First-principles data

DFT-PBEsol predicts that FePdSe$_{4}$ (iron palladium selenide) (P2$_{1}$/c) has an electronic DOS in a window of about ±0.4 eV centered on the Fermi energy of 0.637 states/eV per atom. DFT-r2SCAN gives Fe8Co3Pt2Ni3 (Amm2) (+0.8% biaxial strain in the (100) plane) an electronic DOS in a window of about ±0.4 eV centered on the Fermi energy of 0.749 states/eV per atom, a spin polarisation in the vicinity of the Fermi level of -63.41 % and a largest local spin magnetic moment μ$_{spin}$ of 3.023 μB.